Calculated properties

Q: What does vdW-DF-cx give for SrCuSb [P63/mmc, #194]?
A: The electronic density of states near the Fermi level (within about 0.2 eV) is 0.117 states/eV per atom.

Task: estimate the LAK result for CaPdAgSn2 [I-4m2, #119].
Answer: electronic density of states near the Fermi level (within about 0.2 eV) 0.489 states/eV per atom

Q: What does rVV10 give for TaMnNi6 [P4/mmm]?
A: The electronic density of states near the Fermi level (within about 0.2 eV) is 0.465 states/eV per atom, the spin polarization around the Fermi energy is 19.43 %, the Voigt–Reuss–Hill shear modulus is 93.68 GPa, the Young's modulus (Voigt–Reuss–Hill average) is 242.3 GPa, the elastic stiffness constant C11 is 340.6 GPa and the elastic stiffness constant C12 is 90.86 GPa.

Task: estimate the LAK result for NbWCN [Pm, #6] (biaxially strained by -1.5% in the (001) plane, cell otherwise fixed).
Answer: electronic density of states near the Fermi level (within about 0.2 eV) 0.268 states/eV per atom

Task: estimate the DFT (PBEsol) result for Mo3Co3Pt [R3m, #160] (under an applied pressure of 8 GPa).
Answer: electronic density of states near the Fermi level (within about 0.2 eV) 1.144 states/eV per atom, spin polarization around the Fermi energy -9.59 % and largest on-site spin moment 1.004 Bohr magnetons

Task: estimate the r2SCAN meta-GGA result for LaMn2In2B [P4/mmm, #123].
Answer: electronic density of states near the Fermi level (within about 0.2 eV) 0.612 states/eV per atom, spin polarization around the Fermi energy -8.17 % and largest on-site spin moment 3.360 Bohr magnetons

Q: What does DFT (PBEsol) give for YTi2N3 [I4/mmm] (on the lattice of YZr2N3)?
A: The electronic density of states near the Fermi level (within about 0.2 eV) is 0.456 states/eV per atom.

Q: What does DFT (PBEsol) give for In2Bi3Sb [P-6m2, #187] (remark: doubtful: the k-mesh, or the interpolation on it, may be too coarse)?
A: The electronic density of states near the Fermi level (within about 0.2 eV) is 0.557 states/eV per atom.